DFT results

LiPt<sub>8</sub> in I4/mmm, No. 139, on the lattice of Pt8Cu | MACE-MPA-0 (machine-learned potential) | shear modulus (VRH average): 67.37 GPa | Hill Young's modulus E<sub>H</sub>: 182.5 GPa | c<sub>11</sub>: 311.8 GPa | c<sub>12</sub>: 144.0 GPa | c<sub>13</sub>: 178.2 GPa | c<sub>33</sub>: 261.8 GPa
AlCu<sub>2</sub>GaSe<sub>2</sub>Te<sub>2</sub> in C2, No. 5 | MACE-MPA-0+D3(BJ) (machine-learned potential) | shear modulus (VRH average): 22.53 GPa | Hill Young's modulus E<sub>H</sub>: 60.07 GPa | polycrystalline Poisson's ratio ν (Hill average): 0.333 | v<sub>L</sub> (polycrystal): 4.063 km s⁻¹ | speed of sound (shear waves, polycrystal): 2.032 km s⁻¹ | Debye temperature derived from elastic moduli: 234.5 K
Hf3Rh4Ni in P4/mmm | PET-OMat-S (machine-learned potential) | shear modulus (VRH average): 50.50 GPa | Hill Young's modulus E<sub>H</sub>: 138.5 GPa | c<sub>11</sub>: 247.9 GPa | c<sub>12</sub>: 116.7 GPa | c<sub>13</sub>: 167.9 GPa | c<sub>33</sub>: 209.4 GPa
Ag<sub>2</sub>BaGeS<sub>4</sub> in I222, No. 23 | PET-OMAD-S (machine-learned potential) | shear modulus (VRH average): 17.96 GPa | Hill Young's modulus E<sub>H</sub>: 47.39 GPa | polycrystalline Poisson's ratio ν (Hill average): 0.320 | v<sub>L</sub> (polycrystal): 3.674 km s⁻¹ | speed of sound (shear waves, polycrystal): 1.892 km s⁻¹ | Debye temperature derived from elastic moduli: 222.1 K
Al<sub>3</sub>Ti<sub>4</sub>V in I4/mmm, No. 139 | PBEsol | shear modulus (VRH average): 49.62 GPa | Hill Young's modulus E<sub>H</sub>: 132.0 GPa | c<sub>11</sub>: 230.7 GPa | c<sub>12</sub>: 35.56 GPa | c<sub>13</sub>: 122.6 GPa | c<sub>33</sub>: 140.1 GPa
ordered Ga<sub>0.5</sub>Al<sub>0.5</sub>P in C2/m, No. 12 | GFN1-xTB (tight binding) | shear modulus (VRH average): 28.76 GPa | Hill Young's modulus E<sub>H</sub>: 73.81 GPa | polycrystalline Poisson's ratio ν (Hill average): 0.283 | Vickers hardness (empirical model): 4.343 GPa | v<sub>L</sub> (polycrystal): 5.775 km s⁻¹ | speed of sound (shear waves, polycrystal): 3.176 km s⁻¹
AgCu<sub>4</sub>Pt<sub>2</sub>Ru in R-3m, No. 166 | SevenNet-0 (machine-learned potential) | shear modulus (VRH average): 35.72 GPa | Hill Young's modulus E<sub>H</sub>: 99.94 GPa | c<sub>11</sub>: 249.2 GPa | c<sub>12</sub>: 141.0 GPa | c<sub>13</sub>: 111.5 GPa | c<sub>33</sub>: 260.2 GPa
GaAl3N2P2 in P3m1 | PBEsol | shear modulus (VRH average): 51.05 GPa | Hill Young's modulus E<sub>H</sub>: 133.3 GPa | c<sub>11</sub>: 177.2 GPa | c<sub>12</sub>: 72.25 GPa | c<sub>13</sub>: 75.45 GPa | c<sub>33</sub>: 234.4 GPa
LiPbRhZr in F-43m, No. 216 | PET-OMat-S (machine-learned potential) | shear modulus (VRH average): 51.26 GPa | Hill Young's modulus E<sub>H</sub>: 133.4 GPa | c<sub>11</sub>: 156.8 GPa | c<sub>12</sub>: 89.48 GPa | c<sub>44</sub>: 67.92 GPa | polycrystalline Poisson's ratio ν (Hill average): 0.301
FeTi<sub>2</sub>V<sub>3</sub> in R-3m, No. 166 | SevenNet-0 (machine-learned potential) | shear modulus (VRH average): 31.72 GPa | Hill Young's modulus E<sub>H</sub>: 89.44 GPa | c<sub>11</sub>: 211.6 GPa | c<sub>12</sub>: 142.3 GPa | c<sub>13</sub>: 142.8 GPa | c<sub>33</sub>: 207.1 GPa
Bi<sub>4</sub>LiO<sub>14</sub>Sb<sub>3</sub> in C2/c, No. 15 | PBEsol | shear modulus (VRH average): 65.94 GPa | Hill Young's modulus E<sub>H</sub>: 169.7 GPa | polycrystalline Poisson's ratio ν (Hill average): 0.287 | v<sub>L</sub> (polycrystal): 5.235 km s⁻¹ | speed of sound (shear waves, polycrystal): 2.862 km s⁻¹
PdAu5Ni4 in Cmmm | PET-OMat-S (machine-learned potential) | shear modulus (VRH average): 37.44 GPa | Hill Young's modulus E<sub>H</sub>: 104.1 GPa | polycrystalline Poisson's ratio ν (Hill average): 0.390 | v<sub>L</sub> (polycrystal): 3.734 km s⁻¹ | speed of sound (shear waves, polycrystal): 1.586 km s⁻¹ | Debye temperature derived from elastic moduli: 217.4 K
Al<sub>3</sub>As<sub>7</sub>Ga<sub>3</sub>In in R3m, No. 160, on the lattice of InGa3Al3P7 | PBEsol | shear modulus (VRH average): 38.19 GPa | Hill Young's modulus E<sub>H</sub>: 102.6 GPa | c<sub>11</sub>: 168.5 GPa | c<sub>12</sub>: 82.38 GPa | c<sub>13</sub>: 74.16 GPa
N<sub>8</sub>Pb<sub>3</sub>Si<sub>3</sub> in P-6, No. 174 | r²SCAN | shear modulus (VRH average): 55.05 GPa | Hill Young's modulus E<sub>H</sub>: 140.7 GPa | c<sub>11</sub>: 173.7 GPa | c<sub>12</sub>: 82.21 GPa | c<sub>13</sub>: 35.42 GPa
β-cristobalite silicon(IV) oxide in I-42d, No. 122 | r²SCAN | shear modulus (VRH average): 31.41 GPa | Hill Young's modulus E<sub>H</sub>: 66.76 GPa | c<sub>11</sub>: 89.45 GPa | c<sub>12</sub>: -42.18 GPa | c<sub>13</sub>: 16.21 GPa [experiment: SiO2 (amorphous, fused quartz): shear modulus = 31 GPa (293 K), Young's modulus = 70 GPa]
C<sub>5</sub>MoSi<sub>3</sub>Ta in P3m1, No. 156 | PET-OMat-S (machine-learned potential) | shear modulus (VRH average): 69.53 GPa | Hill Young's modulus E<sub>H</sub>: 186.7 GPa | c<sub>11</sub>: 336.8 GPa | c<sub>12</sub>: 96.11 GPa | c<sub>13</sub>: 127.5 GPa | c<sub>33</sub>: 415.4 GPa
Ti3MoCo2Si3 in Amm2 | MACE-MPA-0 (machine-learned potential) | shear modulus (VRH average): 85.92 GPa | Hill Young's modulus E<sub>H</sub>: 222.8 GPa | polycrystalline Poisson's ratio ν (Hill average): 0.296 | v<sub>L</sub> (polycrystal): 7.050 km s⁻¹ | speed of sound (shear waves, polycrystal): 3.793 km s⁻¹ | Debye temperature derived from elastic moduli: 527.6 K
B4PAsSb2 in Amm2 | MACE-MPA-0 (machine-learned potential) | shear modulus (VRH average): 51.92 GPa | Hill Young's modulus E<sub>H</sub>: 138.0 GPa | polycrystalline Poisson's ratio ν (Hill average): 0.329 | Vickers hardness (empirical model): 7.840 GPa | v<sub>L</sub> (polycrystal): 6.216 km s⁻¹ | speed of sound (shear waves, polycrystal): 3.141 km s⁻¹
MnV<sub>7</sub> in I4/mmm, No. 139 | MACE-MPA-0 (machine-learned potential) | shear modulus (VRH average): 58.61 GPa | Hill Young's modulus E<sub>H</sub>: 160.4 GPa | c<sub>11</sub>: 273.4 GPa | c<sub>12</sub>: 190.8 GPa | c<sub>13</sub>: 141.4 GPa | c<sub>33</sub>: 335.0 GPa
HfZrN2O in I4mm | SevenNet-0+D3(BJ) (machine-learned potential) | shear modulus (VRH average): 24.56 GPa | Hill Young's modulus E<sub>H</sub>: 69.41 GPa | c<sub>11</sub>: 142.2 GPa | c<sub>12</sub>: 112.1 GPa | c<sub>13</sub>: 123.4 GPa | c<sub>33</sub>: 246.8 GPa
Cu<sub>3</sub>NiPt in Imm2, No. 44 | EAM (force field) | shear modulus (VRH average): 56.91 GPa | Hill Young's modulus E<sub>H</sub>: 152.3 GPa | polycrystalline Poisson's ratio ν (Hill average): 0.338 | v<sub>L</sub> (polycrystal): 4.307 km s⁻¹ | speed of sound (shear waves, polycrystal): 2.129 km s⁻¹ | Debye temperature derived from elastic moduli: 312.9 K
AgAu<sub>2</sub>Ca<sub>3</sub>In<sub>3</sub> in P-62m, No. 189 | PET-OMAD-S (machine-learned potential) | shear modulus (VRH average): 22.46 GPa | Hill Young's modulus E<sub>H</sub>: 59.57 GPa | c<sub>11</sub>: 92.32 GPa | c<sub>12</sub>: 38.67 GPa | c<sub>13</sub>: 50.88 GPa | c<sub>33</sub>: 58.81 GPa
Co<sub>4</sub>Nb<sub>5</sub>W in P4/mmm, No. 123, on the lattice of Nb5WMo4 | PET-OMat-S (machine-learned potential) | shear modulus (VRH average): 45.16 GPa | Hill Young's modulus E<sub>H</sub>: 124.0 GPa | c<sub>11</sub>: 224.0 GPa | c<sub>12</sub>: 132.8 GPa | c<sub>13</sub>: 137.2 GPa | c<sub>33</sub>: 201.5 GPa
Cl<sub>2</sub>H<sub>4</sub>K<sub>3</sub>Rb<sub>3</sub> in C2, No. 5 | PET-MAD-S 1.6 (machine-learned potential) | shear modulus (VRH average): 9.77 GPa | Hill Young's modulus E<sub>H</sub>: 23.96 GPa | polycrystalline Poisson's ratio ν (Hill average): 0.226 | v<sub>L</sub> (polycrystal): 3.540 km s⁻¹ | speed of sound (shear waves, polycrystal): 2.107 km s⁻¹ | Debye temperature derived from elastic moduli: 228.2 K